Calculated properties

Within r2SCAN+rVV10, the reaction O-MoCl4* + SiH4 → O-MoHCl3* + SiH3Cl (ligand swap with a co-reactant; following O-H* + MoCl5 → O-MoCl4* + HCl; the grafted Mo is bonded to one O of the surface) on α-cristobalite SiO2(101) with 4.9 single silanols per nm² (1.63 nm² cell) (remark: not checked against measurements) is found to have a forward reaction barrier from the adsorbed state of 0.60 eV, a ΔE‡ measured from the infinitely separated reactants of 0.43 eV, a reverse barrier from the adsorbed products of 0.78 eV and an energetic span δE, max(E$_j$ − E$_i$) with state j after state i, desorption included of 0.60 eV. The reaction I* + H* → HI(g) (recombinative desorption) at neighbouring atoms of two dimers in one row (Si-I and Si-H) on otherwise clean Si(001)-2×1 (2.36 nm² cell) was studied in HSE06-D3(BJ)//r2SCAN+rVV10 (remark: r2SCAN+rVV10 missed its lab check on barriers; a bare dimer is flat rather than buckled in some state; no saddle was found; the reference surface relaxed to a lower form), where its forward activation energy equals 2.88 eV. Within RPBE//r2SCAN+rVV10, the reaction SiCl2* → SiCl* + Cl* (decomposition of an adsorbed fragment; the group's Cl moves to a surface Ge atom that is two bonds from its site) bridging the two atoms of one dimer (Ge and Ge) on otherwise clean Si(001)-2×1, with its top layer of Ge (2.36 nm² cell) (remark: r2SCAN+rVV10 missed its lab check on barriers) is found to have a forward activation energy of 0.78 eV and a reverse reaction barrier of 0.37 eV. The reaction C4H7O2* + H2 → nPrCOOH + H* at a full inhibitor layer of butanoic acid (bound by nPrCOOH + NH2* → C4H7O2* + NH3; 4.3 per nm²) on amorphous Si3N4 with 4.3 NH2 and 4.3 NH per nm² (1.16 nm² cell) was studied in ωB97M-V//r2SCAN+rVV10 (remark: r2SCAN+rVV10 missed its lab check on layers' densities and losses; its edge-sharing tetrahedra may be unusually reactive; one patch of a glass that a learned potential made; the slab has a lower form), where its transition-state energy relative to the adsorbed state equals 2.14 eV, its transition-state level, with the zero of energy at the separated reactants equals 2.04 eV, its energy of the adsorbed products relative to the separated reactants equals 0.51 eV, its overall reaction energy, separated reactants to separated products equals 1.34 eV and its byproduct desorption energy, E$_{des}$ equals 0.83 eV.